Compound & Space group & Functional & Calculated band gap [eV] & measured \\
\hline
orthorhombic V₅S₉ (vanadium sulfide) & #62 & HSE & 0.00 & - \\
hexagonal SrO (strontium oxide) & #194 & HSE & 4.00 & SrO (Fm-3m): band gap = 5.7 eV \\
orthorhombic ZnAl₂SiN₄ & #26 & HSE & 5.08 & - \\
CuI & Cmcm & HSE06+D3 & 2.97 & CuI (F-43m): band gap = 2.95 eV (298 K) \\
rhombohedral La₃AsTe₃ & #161 & HSE & 1.29 & - \\
Ti3GeN & Cmcm & HSE & 0.00 & - \\
orthorhombic Mg₅Zn₂O₇ (magnesium zinc oxide) & #36 & HSE & 4.37 & - \\
InH2F5 & P21/m & HSE06+D3 & 7.16 & - \\